Computed values

| formula | space group | theory | remark | result |
|---|---|---|---|---|
| orthorhombic Na2AgBi | Cmcm, no. 63 | mBJ | doubtful | hole mass (harmonic mean over directions) 0.604 m_e |
| trigonal BaSnWO6 | P312, no. 149 | DFT (LDA) | - | hole mass (harmonic mean over directions) 1.935 m_e |
| rhombohedral PbGe3Si2N8 | R3m, no. 160 | DFT-PBEsol | doubtful | hole mass (harmonic mean over directions) 1.801 m_e |
| tetragonal Ga2BP3 | I-4m2, no. 119 | AM05 | - | hole mass (harmonic mean over directions) 0.243 m_e |
| triclinic AlPOTe3 | P1, no. 1 | PBEsol+D3(BJ) | doubtful | hole mass (harmonic mean over directions) 1.234 m_e |
| CsKScBiTe4 | P2/m | DFT (LDA) | doubtful | hole mass (harmonic mean over directions) 0.465 m_e |
| rhombohedral Pb3SnSTe3 | R3m, no. 160 | MS2 | - | hole mass (harmonic mean over directions) 0.118 m_e |
| rhombohedral Al5P4As | R3m, no. 160 | DFT (LDA) | - | hole mass (harmonic mean over directions) 0.364 m_e |
| rhombohedral HgPb3S3Se | R3m, no. 160 | DFT (r2SCAN) | - | hole mass (harmonic mean over directions) 0.553 m_e |
| monoclinic Pb3Zn2Se5 | C2/m, no. 12 | DFT (r2SCAN) | - | hole mass (harmonic mean over directions) 0.255 m_e |
| CaPbSe2 | R-3m | DFT (LDA) | - | hole mass (harmonic mean over directions) 0.278 m_e |
| orthorhombic Ag2PdF3Br | Amm2, no. 38 | OFR2 | doubtful | hole mass (harmonic mean over directions) 1.739 m_e |
| half-Heusler TaIrGe | - | DFT-PBEsol | - | hole mass (harmonic mean over directions) 0.653 m_e; shear modulus (Hill average) 81.31 GPa; Young's modulus (Hill average) 216.9 GPa; elastic constant C11 295.2 GPa; elastic constant C12 178.0 GPa |
| trigonal AlSc2In3N6 | P3m1, no. 156 | DFT-PBEsol | doubtful | hole mass (harmonic mean over directions) 0.558 m_e |
| monoclinic Mg6SSe5 | C2/m, no. 12 | DFT (LDA) | - | hole mass (harmonic mean over directions) 0.366 m_e |
| Sr2InSbO6 | C2/m | MS2 | doubtful | hole mass (harmonic mean over directions) 1.786 m_e |
| monoclinic ZrSn3S6Se2 | C2/m, no. 12 | AK13 | doubtful | hole mass (harmonic mean over directions) 1.057 m_e |
| Ti2SnPtS8 | P3m1 | r²SCAN+rVV10 | - | hole mass (harmonic mean over directions) 2.014 m_e |
| cubic Cs3SO4Cl | P-43m, no. 215 | DFT-PBEsol | doubtful | hole mass (harmonic mean over directions) 4.780 m_e |
| orthorhombic BaYAgSSe2 | Cmcm, no. 63 | DFT (r2SCAN) | - | hole mass (harmonic mean over directions) 0.477 m_e |
| orthorhombic AuCNS | Pnnm, no. 58 | DFT-PBEsol | doubtful | hole mass (harmonic mean over directions) 0.709 m_e |
| CuAu-ordered AgInSe2 | - | rMGGAC | - | hole mass (harmonic mean over directions) 0.347 m_e |
| tetragonal LiNa2CuO2 | I4/mmm, no. 139 | DFT (r2SCAN) | doubtful | hole mass (harmonic mean over directions) 2.710 m_e |
| orthorhombic Ba2MgO3 | Immm, no. 71 | DFT (r2SCAN) | doubtful | hole mass (harmonic mean over directions) 1.595 m_e |